Simulation summary

compound & space group & system & theory & remark & result \\
\hline
WTi & Cmm2 & - & DFT (r2SCAN) & - & density of states within about 0.2 eV of the Fermi level 1.270 states/eV per atom \\
W2FeB2 & P4/mbm & +1% uniaxial strain along [001] & DFT-PBEsol & - & net magnetic moment 0.33 μB per atom \\
Ti₃W₃Al₂C₄ & P3m1 & - & MACE-MPA-0 (machine-learned potential) & - & lowest optical phonon at the zone centre (negative if imaginary) 60.15 cm⁻¹ \\
Fe₃Rh₂PdNi₆ & Pmm2 & - & MACE-MPA-0 (machine-learned potential) & - & lowest optical phonon at the zone centre (negative if imaginary) 95.28 cm⁻¹ \\
Cd₄MgHgBe₂Te₈ & Imm2 & shear strain of +1.2% between the [001] and [010] directions & PBE0 & - & computed smallest direct gap 2.338 eV \\
GeSn₁₁ & P31m & - & PET-OMAD-S (machine-learned potential) & without LO-TO splitting & highest zone-center phonon frequency 204 cm⁻¹ \\
Cs4SrCaMg2Bi4 & P1 & - & DFT-PBEsol & - & volume 41.6 Å³ per atom \\
PbSn₂ZnS₄ & P2/m & - & DFT (r2SCAN) & - & volume 23.0 Å³ per atom \\
C₄H₆AuF₆N₂P & Pa3̄ & -1% axial strain in the [110] direction & r2SCAN+D3(BJ) & doubtful & mean electron effective mass 1.89 electron masses \\
Pb2SnHgSe4 & P2/m & - & MACE-MPA-0 (machine-learned potential) & without LO-TO splitting & highest zone-center phonon frequency 136 cm⁻¹ \\
Sr₃RuO₆ & C2/m & -1.5% axial strain in the [100] direction & PET-OMat-S (machine-learned potential) & - & volume 14.9 Å³ per atom \\
PbHgSe₂ & P4/mmm & - & DFT (LDA) & doubtful: it includes the strain energy of another functional's geometry & formation energy -0.28 eV per atom \\
C3H9ISn & P21/m & at 1.5 GPa & rVV10 & - & volume 11.6 Å³ per atom \\
BaCa₄Bi₂O₂ & Pmm2 & - & DFT (r2SCAN) & - & transverse speed of sound in a polycrystal 2.195 km/s; elastic Debye temperature 244.4 K \\
Ta₄N₅ & I4/m & -4.5% axial strain in the [100] direction & DFT (r2SCAN) & - & volume 10.9 Å³ per atom \\
Lu₃PBi₂ & P3̄m1 & biaxially strained by -0.75% in the (0001) plane & DFT-PBEsol & - & density of states within about 0.2 eV of the Fermi level 0.261 states/eV per atom; energy relative to the unstrained cell 0.953 meV/atom; mean in-plane stress, positive in tension -0.706 GPa \\